DFT results

- BiSbSe2Te (space group #160): PBE+D3(BJ) mean atomic volume 28.8 A^3/atom